[r2SCAN] HfAuZn3 in No. 62: magnitude of the Au quadrupole coupling constant = 293 MHz, frequency of the uppermost Au NQR line = 157 MHz
[r2SCAN+rVV10] K3NpSb3Se8 in No. 166: magnitude of the Sb quadrupole coupling constant = 34.2 MHz, frequency of the uppermost Sb NQR line = 9.07 MHz
[r2SCAN] Sc6O2N in No. 148: magnitude of the O quadrupole coupling constant = 0.743 MHz, frequency of the uppermost O NQR line = 0.223 MHz, N-site Vzz = -1.48 ×10²¹ V/m², magnitude of the N quadrupole coupling constant = 0.733 MHz, frequency of the uppermost N NQR line = 0.550 MHz
[r2SCAN] CaLaAl in C2/m: magnitude of the La quadrupole coupling constant = 58.8 MHz, frequency of the uppermost La NQR line = 12.6 MHz, Al-site Vzz = -1.37 ×10²¹ V/m², EFG asymmetry parameter η at the Al site = 0.99, magnitude of the Al quadrupole coupling constant = 4.85 MHz, frequency of the uppermost Al NQR line = 1.28 MHz
[r2SCAN] MgAuIn2 in No. 63: magnitude of the Au quadrupole coupling constant = 59.5 MHz, frequency of the uppermost Au NQR line = 31.2 MHz
[r2SCAN] Y3Mg3Pd2Au in P-62m: magnitude of the Au quadrupole coupling constant = 90.0 MHz, frequency of the uppermost Au NQR line = 45.0 MHz
[r2SCAN+rVV10] Tl2PbHg2Se4 in No. 12: magnitude of the Hg quadrupole coupling constant = 205 MHz, frequency of the uppermost Hg NQR line = 107 MHz
[r2SCAN] TaMoIrPt in Pmmm: magnitude of the Mo quadrupole coupling constant = 1.88 MHz, frequency of the uppermost Mo NQR line = 0.553 MHz, Ir-site Vzz = -8.54 ×10²¹ V/m², EFG asymmetry parameter η at the Ir site = 0.19, magnitude of the Ir quadrupole coupling constant = 168 MHz, frequency of the uppermost Ir NQR line = 84.8 MHz
[r2SCAN] ScAuGa2 in Cmcm: magnitude of the Au quadrupole coupling constant = 121 MHz, frequency of the uppermost Au NQR line = 63.7 MHz
[r2SCAN+U+rVV10] Mn2AuBr8 in No. 12: magnitude of the Au quadrupole coupling constant = 53.3 MHz, frequency of the uppermost Au NQR line = 26.7 MHz
[r2SCAN] La2Ir2Pt2P3 in No. 119: magnitude of the Ir quadrupole coupling constant = 252 MHz, frequency of the uppermost Ir NQR line = 127 MHz
[r2SCAN] MgIr3Si7 in No. 167: magnitude of the Ir quadrupole coupling constant = 79.3 MHz, frequency of the uppermost Ir NQR line = 39.7 MHz
[r2SCAN] SrIr4Si2 in No. 136: magnitude of the Ir quadrupole coupling constant = 275 MHz, frequency of the uppermost Ir NQR line = 138 MHz
[r2SCAN+rVV10] BaRuB in No. 129: magnitude of the Ru quadrupole coupling constant = 192 MHz, frequency of the uppermost Ru NQR line = 57.5 MHz, B-site Vzz = 1.60 ×10²¹ V/m², magnitude of the B quadrupole coupling constant = 1.58 MHz, frequency of the uppermost B NQR line = 0.788 MHz
[r2SCAN] CaAuGaAl2 in No. 107: magnitude of the Au quadrupole coupling constant = 214 MHz, frequency of the uppermost Au NQR line = 107 MHz
[r2SCAN] K2IrH2F8 in No. 14: magnitude of the Ir quadrupole coupling constant = 624 MHz, frequency of the uppermost Ir NQR line = 312 MHz